## (010)-oriented ordered Sc0.75Al0.25N surface (No. 12), 6.2 Å slab
HSEsol results
conduction band minimum below the vacuum level: 1.9 eV

## (110)-oriented chalcopyrite Ga0.5Al0.5P surface, 9.6 Å slab
r2SCAN+D3(BJ) results
conduction band minimum below the vacuum level: 4.5 eV